DFT results

interstitial H in non-crystalline In-Ti oxide of metal ratio In:Ti = 5:1, mean value over the sites; HSE (remark: a learned potential made the glass; not checked against measurements); minimum activation energy for a single proton jump to another O, charge state +1: 0.77 eV
a-InGaZnO (In:Ga:Zn = 3:2:1) with one O atom replaced by F, mean value over the sites; DD-PBE0 (remark: a learned potential made the glass; not checked against measurements; a lower hop is often missed; one hop doesn't show how mobile it is); minimum migration barrier for a single F hop in the +1 charge state: 1.50 eV
one H atom captured in an O vacancy in a-InWZnO_x (In:W:Zn = 3:1:2), mean value over the sites; HISS (remark: a learned potential made the glass; not checked against measurements); minimum one-step migration barrier of H from a metal cation to a lattice oxygen, giving OH, in the +1 charge state: 1.28 eV; lowest barrier for a single H hop between metal atoms, charge state +1: 1.31 eV
interstitial H in non-crystalline In-Sn oxide of metal ratio In:Sn = 9:1, mean value over the sites; HISS (remark: a learned potential made the glass; not checked against measurements); minimum activation energy for a single proton jump to another O, charge state +1: 0.66 eV